r2SCAN+rVV10 gives HfSSe (space group P21/m) (+0.8% [001] uniaxial strain) a frequency of the lowest Γ-point optical mode (negative values denote imaginary frequencies) of 58.51 cm^-1.

r²SCAN gives CsCl-type ScRu (+3% biaxial strain parallel to (111)) a frequency of the lowest Γ-point optical mode (negative values denote imaginary frequencies) of 196.4 cm^-1.

EAM (force field) gives Co2PtCuAl2 (space group P-4m2) (remark: doubtful: it relaxed to a cell whose proportions differ from the given one's by over 8%) a frequency of the lowest Γ-point optical mode (negative values denote imaginary frequencies) of 47.61 cm^-1.

GGA-PBEsol predicts that SiGe (space group R-3m) has a frequency of the lowest Γ-point optical mode (negative values denote imaginary frequencies) of 75.42 cm^-1.

r²SCAN gives Cs4PtPd (space group R-3m) a frequency of the lowest Γ-point optical mode (negative values denote imaginary frequencies) of 27.74 cm^-1.

PET-OMat-S (machine-learned potential) gives SnSi3 (space group P-3m1) (-1% biaxial strain parallel to (10-10)) a frequency of the lowest Γ-point optical mode (negative values denote imaginary frequencies) of 46.85 cm^-1.

SevenNet-0 (machine-learned potential) gives Ta2S5 (space group Pmm2) a frequency of the lowest Γ-point optical mode (negative values denote imaginary frequencies) of -79.84 cm^-1.

GFN1-xTB (tight binding) gives SnSi2Ge3 (space group P3m1) a frequency of the lowest Γ-point optical mode (negative values denote imaginary frequencies) of 39.45 cm^-1.

PET-OMAD-S (machine-learned potential) predicts that NaYAsBr (space group R3m) (+2% biaxial strain parallel to (0001)) has a frequency of the lowest Γ-point optical mode (negative values denote imaginary frequencies) of 75.44 cm^-1.

GGA-PBEsol gives wurtzite AlSb (space group P63mc) (-3% biaxial strain in the (0001) plane) a frequency of the lowest Γ-point optical mode (negative values denote imaginary frequencies) of 41.55 cm^-1, a ⟨ε_∞⟩ of 11.56 and a n_avg (long-wavelength limit, mean over directions) of 3.400. As measured, unstrained AlSb (F-43m) has a refractive index of 3.4 (approximate). As measured, unstrained AlSb (cubic, F-43m) has an electronic permittivity of 9.88.

PET-OMAD-S (machine-learned potential) gives Rb4TiSe4 (space group P-43m) a frequency of the lowest Γ-point optical mode (negative values denote imaginary frequencies) of 32.24 cm^-1.

MACE-MPA-0 (machine-learned potential) predicts that AgFeAsCl (space group R3m) (remark: not the ground state; doubtful: it relaxed to a cell whose proportions differ from the given one's by over 8%) has a frequency of the lowest Γ-point optical mode (negative values denote imaginary frequencies) of 22.21 cm^-1.

SevenNet-0 (machine-learned potential) gives SnSiO4 (space group C2) a frequency of the lowest Γ-point optical mode (negative values denote imaginary frequencies) of -26.07 cm^-1.

RPBE+U predicts that CaTiO3 (space group P4mm) (remark: doubtful: it relaxed to a cell whose proportions differ from the given one's by over 8%) has a frequency of the lowest Γ-point optical mode (negative values denote imaginary frequencies) of 121.4 cm^-1, a ⟨ε_∞⟩ of 4.254, a n_avg (long-wavelength limit, mean over directions) of 2.062 and a signed birefringence (n_ε − n_ω) of -0.093. Measurements on CaTiO3 (perovskite, Pnma) find an electronic permittivity of 6.3, a refractive index of 2.34 (mean index) and a size of the birefringence of 0.017 (at 589 nm).

GGA-PBE gives Sc2InGaO6 (space group P-3m1) (-0.75% [0001] uniaxial strain) a frequency of the lowest Γ-point optical mode (negative values denote imaginary frequencies) of 63.19 cm^-1, a ⟨ε_∞⟩ of 4.797 and a n_avg (long-wavelength limit, mean over directions) of 2.190.

MACE-MPA-0+D3(BJ) (machine-learned potential) predicts that Pb3Si3N8 (space group P-6) has a frequency of the lowest Γ-point optical mode (negative values denote imaginary frequencies) of -127.4 cm^-1.

GGA-PBEsol predicts that a 2D sheet of WS2 (tungsten disulfide) (both in-plane lattice constants changed by +3%) has a frequency of the lowest Γ-point optical mode (negative values denote imaginary frequencies) of 286.3 cm^-1.

vdW-DF-cx predicts that cubic zirconia (space group Fm-3m) has a frequency of the lowest Γ-point optical mode (negative values denote imaginary frequencies) of 259.6 cm^-1.

SevenNet-l3i5 (machine-learned potential) gives MgZnSn2O6 (space group R3) a frequency of the lowest Γ-point optical mode (negative values denote imaginary frequencies) of 115.5 cm^-1.

LDA gives a 2D sheet of Bi2Se2Te (both in-plane lattice constants changed by -1%) a frequency of the lowest Γ-point optical mode (negative values denote imaginary frequencies) of 44.06 cm^-1.

GGA-PBEsol gives cubic MgPb2TeO6 (+1.5% biaxial strain parallel to (001)) a frequency of the lowest Γ-point optical mode (negative values denote imaginary frequencies) of -126.5 cm^-1.

RPBE predicts that Mn2PtNi (space group P4/mmm) (remark: not the ground state; doubtful: it relaxed to a cell whose proportions differ from the given one's by over 8%) has a frequency of the lowest Γ-point optical mode (negative values denote imaginary frequencies) of 131.4 cm^-1.

LDA gives IrRhAl2 (space group P4/mmm) (+2% biaxial strain in the (001) plane, other dimensions held) a frequency of the lowest Γ-point optical mode (negative values denote imaginary frequencies) of 115.5 cm^-1.

GGA-PBEsol predicts that wurtzite cadmium selenide (space group P63mc) has a frequency of the lowest Γ-point optical mode (negative values denote imaginary frequencies) of 29.84 cm^-1.

GFN1-xTB (tight binding) predicts that Si2GeSn (space group P3m1) (+3% biaxial strain in (0001), no Poisson relaxation) has a frequency of the lowest Γ-point optical mode (negative values denote imaginary frequencies) of 47.14 cm^-1.

rev-vdW-DF2 gives GeO (germanium monoxide) (space group P4/nmm) (at 0.5 GPa) a frequency of the lowest Γ-point optical mode (negative values denote imaginary frequencies) of 112.9 cm^-1.

PET-OMat-S (machine-learned potential) predicts that Zr2NP (space group R-3m) has a frequency of the lowest Γ-point optical mode (negative values denote imaginary frequencies) of 147.6 cm^-1.

PET-OMat-S (machine-learned potential) gives Sn2GeSi (space group Pmm2) (+2% biaxial strain in the (001) plane, other dimensions held) a frequency of the lowest Γ-point optical mode (negative values denote imaginary frequencies) of 62.32 cm^-1.

WC gives ZrTiN2 (space group P4/mmm) a frequency of the lowest Γ-point optical mode (negative values denote imaginary frequencies) of 226.6 cm^-1.

PET-MAD-S 1.6+D3(BJ) (machine-learned potential) gives Si2N2O (space group Cmc21) a frequency of the lowest Γ-point optical mode (negative values denote imaginary frequencies) of 178.9 cm^-1.

GGA-PBEsol predicts that TiSi (titanium monosilicide) (space group Cmmm) (+4.5% biaxial strain in (010), no Poisson relaxation) has a frequency of the lowest Γ-point optical mode (negative values denote imaginary frequencies) of 127.4 cm^-1.

rev-vdW-DF2 predicts that h-boron nitride (+1% biaxial strain parallel to (0001)) has a frequency of the lowest Γ-point optical mode (negative values denote imaginary frequencies) of 38.01 cm^-1.